Task: estimate the r2SCAN meta-GGA result for the (010) surface of Mo3Cr2MnB4 (space group Amm2) (ending in half a plane of Cr over Mo).
Answer: moment within spheres of topmost atoms (Cr) 3.01 μB and moment within spheres of topmost atoms (Mn) 2.60 μB

Q: What does r2SCAN meta-GGA give for the (110) facet of Pu-Pt-In compound Pu2Pt2In (space group P4/mbm, no. 127) (terminated by a half-occupied layer of Pu over 2 In)?
A: The work function is 3.3 eV.

Q: What does HSE06 hybrid DFT give for the (110) facet of Y2CdS4 thiospinel (terminated by a half-occupied layer of Y over S, from the bulk band edges)?
A: The ionization potential is 5.9 eV.

Task: estimate the HSE06 hybrid DFT result for Mg on Hf's site next to Sr on Hf's site in HfZrO4 (space group Pc) (an ordered alloy).
Answer: net spin moment (charge 0) 0 μB and net spin moment (charge -4) 0 μB

Task: estimate the r2SCAN with HSE06 band edges result for Ho on Na's site in Rb2NaHoF6 (space group I4/m) (in the growth that favours it most) (remark: further charges may be stable).
Answer: formation energy with Fermi level at valence band top (charge +2) -13.30 eV, formation energy with Fermi level at valence band top (charge +1) -5.75 eV and formation energy with Fermi level at valence band top (charge 0) 2.21 eV

Task: estimate the r2SCAN+rVV10 result for a self-trapped hole polaron in Ag2GaAlTe4 (silver gallium aluminum telluride) (space group I-4, no. 82) (remark: no self-trapped carrier was found).
Answer: trapping energy 0.00 eV

Task: estimate the r2SCAN with HSE06 band edges result for Ba vacancy in Ba2Mg3F10 (space group C2/m) (site 4i at 0.11 0 0.72, in the growth that favours it most) (remark: further charges may be stable).
Answer: formation energy with Fermi level at valence band top (charge -1) 4.23 eV and formation energy with Fermi level at valence band top (charge -2) 7.20 eV

Task: estimate the r2SCAN meta-GGA result for the (210) facet of strontium nitride fluoride (space group Fd-3m, no. 227) (terminated by N (out of Sr2N2F2) over Sr, Sr2NF2 (out of Sr2N2F2) and Sr).
Answer: surface energy 0.9 J/m²